We ran DFT-PBE on ordered Mg₀.₅Zn₀.₅O (R3̄m) (+2% biaxial strain in the (0001) plane, other dimensions held) and found that its electron band mass is 0.25 m_0.

When a 2D sheet of ordered WS₀.₅Se₁.₅ is calculated with DFT-r2SCAN (remark: doubtful), the electron band mass is 0.42 m_0.

When Ti₂ZrPb₃O₉ (Pmm2) (+1% biaxial strain in the (001) plane) is calculated with DFT-PBE (remark: doubtful), the electron band mass is 1.25 m_0.

We ran DFT-r2SCAN on KBiPb2O6 (I-42m) and found that its electron band mass is 2.66 m_0.